crystal	space group	system	theory	remark	result
GaAl$_{7}$N$_{8}$	Cm, monoclinic	Co on the Al site, an ordered alloy, on the 2a site with 4 N neighbours at a mean 1.90 Å	r2SCAN with HSE06 band edges	this method missed its lab check on levels	ZPL of the conduction-band-to-defect transition (initial charge state 0) 2.84 eV; Franck-Condon shift d$_{FC}$ for capture of an electron by a center of charge 0 0.57 eV; mean phonon energy ħω for electron capture at q = 0 87 meV; lower bound on the Huang–Rhys factor S for electron capture in charge state 0 6.5; classical energy barrier to non-radiative electron capture by the defect in charge state 0 2.28 eV; luminescence band width at room temperature for capture of an electron by the defect with charge 0 0.54 eV
C	Fd-3m, cubic	primary knock-on carbon atom, bonded to 4 C, 184-atom cell at 0 K, kicked about 3° off [100], 52° from pointing at a bonded neighbour, on a line that passes 0.2 Å from the C atom 3.5 Å ahead	r2SCAN molecular dynamics	-	largest single-atom E$_{kin}$ excluding the struck atom, following a recoil of 35.7 eV 2.3 eV
Si-I	-	Zn diffusing interstitially, path: the lowest for long-range travel, charge 0	r2SCAN	this method missed its lab check	migration volume (positive if pressure raises the barrier) 2.0 Å³; biaxial strain sensitivity of the activation energy for migration, (001) plane, tension positive -15 meV/%; minimum strain derivative of the migration barrier over orientations, uniaxial stress along [110] (tensile strain positive) -62 meV/%; largest (most positive) strain coefficient of the migration energy among orientations, under uniaxial tension along [110] 48 meV/%
the midpoint of the slip by 1/6[11-2] on (111) in a random fcc Cu0.75Au0.25 alloy	-	without segregation	r2SCAN	not checked against measurements	generalized stacking fault energy 135 mJ/m²
reaction Al(Me-amd)(CH3)* → Al(CH3)* + Me-amd* on Ru(10-15)	-	Me-amd: N,N'-dimethylacetamidinate	optB88-vdW//rev-vdW-DF2	this method puts whole depositions too far uphill	Δ$_{r}$E for separately adsorbed species -0.38 eV
amorphous mixed oxide of indium, gallium and zinc in the atomic proportions 2:1:2	-	O atom (bonded to 2 In and 1 Ga; 3.10 Å from the defect) at an O vacancy holding one H (charge +1; as H on metal; the missing O was bonded to 3 In and 1 Ga; nearest metals Ga at 1.8 Å, In at 2.4 Å, In at 2.5 Å, In at 2.5 Å and Ga at 3.6 Å)	HSE06 on r2SCAN geometries	such values missed their lab check; a learned potential made the glass	electric quadrupole coupling constant C_Q of the O-17 nucleus 5.95 MHz
polar Pca2₁ ZrO$_{2}$ containing Sr on 3.12% of cation sites together with compensating O-site vacancies on 1.56% of O sites	-	(111) film at -3% biaxial strain, one quasi-random Zr31SrO63 cell, uniform polarization reversal with oxygen crossing the cation planes, through Pbcm	r2SCAN+rVV10	-	mean distance moved by the anions relative to the cations 0.636 angstrom; effective charge per anion over the polarisation reversal path -2.01 e
tetragonal (P42/nmc) ZrO$_{2}$:Gd with Gd at a cation-site fraction of 6.25% and compensating V_O at an O-site fraction of 1.56%	-	clamped to the polar phase's (111) plane at -1% biaxial strain, in its own lowest orientation, one quasi-random Zr30Gd2O63 cell	PBEsol	the same calculation in r2SCAN+rVV10 missed its lab check	ΔE vs. polar Pca21 film -3.7 meV per formula unit
bcc W Σ25(430)[001] symmetrical tilt grain boundary	-	-	r2SCAN	not checked against measurements	work of separation relative to the crystal's relaxed free surfaces 5.42 J/m²; Griffith work of fracture of the perfect crystal on the boundary planes 7.60 J/m²
gas-phase reaction WCl(OH)5 → W(OH)5 + Cl	-	-	ωB97M-V//PBE0-D3(BJ)	-	bond dissociation enthalpy at 298 K 266.4 kJ/mol; G(products) − G(reactants) at 298 K and 1 bar 225 kJ/mol; G(products) − G(reactants) at 500 K and 1 bar 197 kJ/mol; G(products) − G(reactants) at 700 K and 1 bar 170 kJ/mol
amorphous InGaZnO$_{4}$ quenched at 3 K/ps	-	Ga atom (bonded to 4 O; 2.89 Å from the defect) at interstitial H (charge -1; as H on metal; nearest metals Ga at 1.6 Å, Zn at 1.8 Å, Zn at 2.5 Å, Ga at 2.6 Å and Zn at 2.7 Å)	r2SCAN	such values missed their lab check; a learned potential made the glass; usually not the lowest form at this charge	quadrupole interaction constant C_Q of the ⁷¹Ga nucleus -12.5 MHz; η$_{Q}$ 0.74
Me-amd-covered Co/Si-terminated CoSi$_{2}$(110)	-	1.21 nm² cell, Me-amd: N,N'-dimethylacetamidinate	rev-vdW-DF2	the surface itself rearranges; a forced packing, past saturation	Φ at 4.1 adsorbates per nm² 2.36 eV; average Bader charge per adsorbate at a coverage of 4.1 nm⁻² -0.75 e
bare (100) face of ZrN	-	-	RPBE ΔSCF on r2SCAN+rVV10 geometries	its lab check passed, but had no case like this; its calibration, in a metal, may not carry over	Zr 3d5/2 core-level binding energy of interior atoms in the bulk, relative to E$_{F}$ and calibrated against one experimental line 179.66 eV
the aqueous equilibrium [Ti(OH)2(H2O)4]⁺ ⇌ [Ti(OH)3(H2O)3] + H⁺	-	-	ωB97M-V/SMD//B3LYP-D4 with no outer waters and a literature proton hydration energy	this method missed its lab check; the method's mean absolute error on like measurements is 4.1 log units	acid ionization constant (pK_a) at 25 °C 7.2; Δ$_{r}$G⦵(25 °C) 41.2 kJ/mol
Q³ α-cristobalite SiO$_{2}$(101) surface (4.9 SiOH nm⁻²)	-	band of the rock of CH3 bonded to N (mixed with the antisymmetric N-C stretch of CH3 bonded to N; the 4th highest in wavenumber of 4 such; one mode per cell) at the reacting site after the step O-H* + SiMe2(NMe2)2 → O-SiMe2(NMe2)* + HNMe2, 1.6 nm² cell	PBEsol	such values missed their lab check in r2SCAN+rVV10; the product may have lower forms	harmonic vibrational wavenumber ν̃ 1034 cm⁻¹
capture of a free electron by vapor-phase RuH(PF$_{3}$)$_{4}$ with dissociation to RuH(PF$_{3}$)$_{3}$⁻ + PF$_{3}$	-	-	ωB97M-V//ωB97X-D3(BJ)	not checked against measurements	thermochemical threshold at 0 K -1.13 eV